Formula & Case & Functional & Work function Φ [eV] \\
\hline
MgHfBi & (100) thin film, ~11 Å thick ({110} of the parent tetragonal lattice), outermost Mg replaced by Hg & LDA & 3.98 \\